DFT results

Tc4Co11Ge5 in R-3m, rhombohedral, (01-15)-oriented surface by DFT (r2SCAN) => surface energy γ 2.1 J/m²
WRu5Si4 in R-3m, rhombohedral by DFT (r2SCAN) => E_f -0.4 eV/atom
Ni5In in P6/mmm by DFT (r2SCAN) => highest magnetic moment on any atom 0.60 μB, magnetization 0.35 T, absolute value of the spin polarization at E_F 59 %, energy gain of the FM state over the most stable alternative spin configuration 18 meV per magnetic atom
tetragonal CaTiO3 in I4/mcm, (100) surface by DFT (r2SCAN) => surface energy γ 1.2 J/m²